Q: What does PET-OMat-S+D3(BJ) (machine-learned potential) give for indium gallium arsenide (In2Ga5As7) (R3m)?
A: The E_form is -0.23 eV/atom.

Q: What does PET-OMat-S (machine-learned potential) give for cesium magnesium cadmium phosphide (CsMg3CdP3) (Pmm2)?
A: The E_form is -0.56 eV/atom.